Calculated properties

r²SCAN+U predicts that triclinic V3O5F (P-1) has an effective density of states for holes at room temperature of 2e+20 cm⁻³, a VB1–VB2 splitting in the spin channel of the VBM of 0.02 eV and an energy separation between the spin-up and spin-down valence-band maxima of 1.62 eV.
r²SCAN+U+rVV10 predicts that monoclinic MnCdH2F8 (C2/m) has an effective density of states for holes at room temperature of 2e+20 cm⁻³, a VB1–VB2 splitting in the spin channel of the VBM of 0.42 eV and an energy separation between the spin-up and spin-down valence-band maxima of 0.40 eV.
r²SCAN gives orthorhombic cesium neptunium tungsten oxide (CsNpWO6) (Imma) an effective density of states for holes at room temperature of 3.5e+19 cm⁻³, a VB1–VB2 splitting in the spin channel of the VBM of 0.21 eV and an energy separation between the spin-up and spin-down valence-band maxima of 1.72 eV.
r²SCAN+rVV10 predicts that cubic francium lithium americium bromide (Fr2LiAmBr6) (Fm-3m) has an effective density of states for holes at room temperature of 4.1e+20 cm⁻³, a VB1–VB2 splitting in the spin channel of the VBM of 0.00 eV and an energy separation between the spin-up and spin-down valence-band maxima of 0.88 eV.
r²SCAN predicts that monoclinic palladium platinum fluoride (PdPtF6) (P21/c) has an effective density of states for holes at room temperature of 8.3e+19 cm⁻³, a VB1–VB2 splitting in the spin channel of the VBM of 0.00 eV and an energy separation between the spin-up and spin-down valence-band maxima of 0.18 eV.
r²SCAN+rVV10 predicts that orthorhombic indium niobium telluride (InNb4Te8) (Imm2) has an effective density of states for holes at room temperature of 1.1e+20 cm⁻³, a VB1–VB2 splitting in the spin channel of the VBM of 0.21 eV and an energy separation between the spin-up and spin-down valence-band maxima of 0.12 eV.
r²SCAN+U gives rhombohedral potassium sodium vanadium fluoride (K2NaVF6) (R-3m) an effective density of states for holes at room temperature of 1.5e+21 cm⁻³ and a VB1–VB2 splitting in the spin channel of the VBM of 0.00 eV.
r²SCAN+rVV10 gives orthorhombic PuBr2Cl2 (Cmmm) an effective density of states for holes at room temperature of 1.1e+20 cm⁻³, a VB1–VB2 splitting in the spin channel of the VBM of 0.21 eV and an energy separation between the spin-up and spin-down valence-band maxima of 0.41 eV.
r²SCAN gives hexagonal V2Ba3O3S4 (P63) an effective density of states for holes at room temperature of 4.3e+20 cm⁻³, a VB1–VB2 splitting in the spin channel of the VBM of 0.00 eV and an energy separation between the spin-up and spin-down valence-band maxima of 0.78 eV.
r²SCAN+rVV10 predicts that triclinic C12H32CuF2N4O4 (P-1) has an effective density of states for holes at room temperature of 7.6e+20 cm⁻³, a VB1–VB2 splitting in the spin channel of the VBM of 1.48 eV and an energy separation between the spin-up and spin-down valence-band maxima of 1.33 eV.
r²SCAN predicts that rhombohedral strontium rhodium fluoride (SrRhF6) (R-3) has an effective density of states for holes at room temperature of 1.2e+21 cm⁻³, a VB1–VB2 splitting in the spin channel of the VBM of 0.00 eV and an energy separation between the spin-up and spin-down valence-band maxima of 0.34 eV.
r²SCAN+U predicts that tetragonal francium vanadium oxide (Fr2V3O8) (P4bm) has an effective density of states for holes at room temperature of 4e+20 cm⁻³, a VB1–VB2 splitting in the spin channel of the VBM of 0.00 eV and an energy separation between the spin-up and spin-down valence-band maxima of 1.93 eV.
r²SCAN+rVV10 predicts that triclinic sodium neptunium tin chloride (NaNpSn2Cl8) (P-1) has an effective density of states for holes at room temperature of 4.4e+20 cm⁻³, a VB1–VB2 splitting in the spin channel of the VBM of 0.08 eV and an energy separation between the spin-up and spin-down valence-band maxima of 1.32 eV.
r²SCAN+rVV10 predicts that monoclinic C16H14Cl2Cu2N2O2 (P21/c) has an effective density of states for holes at room temperature of 1.6e+21 cm⁻³ and an energy separation ΔE to the next valence band of 0.00 eV.
r²SCAN gives orthorhombic aluminum americium sulfide (Al2AmS4) (Cccm) an effective density of states for holes at room temperature of 1e+21 cm⁻³, a VB1–VB2 splitting in the spin channel of the VBM of 0.00 eV and an energy separation between the spin-up and spin-down valence-band maxima of 2.71 eV.
r²SCAN+rVV10 gives Np2H2Br3Cl (P3m1) an effective density of states for holes at room temperature of 1.4e+21 cm⁻³, a VB1–VB2 splitting in the spin channel of the VBM of 0.00 eV and an energy separation between the spin-up and spin-down valence-band maxima of 0.19 eV.